Calculated properties

[hybrid DFT (HSE06)] one Si atom replacing C in the vicinity of the SiO2/4H-SiC(1-100) interface, 0.7 Å into the 4H-SiC from interface 1, at a site bonded to 4 Si (remark: one site in one model; includes a wider rearrangement of the stack; this method missed its lab check): (+2/+1) charge transition level above the VBM of 4H-SiC = 0.65 eV, +2/+1 transition level below the CBM of 4H-SiC = 2.49 eV, (+2/+1) charge transition level above the a-SiO2 VBM = 2.80 eV, trap level (+2/+1) below EC of a-SiO2 = 4.68 eV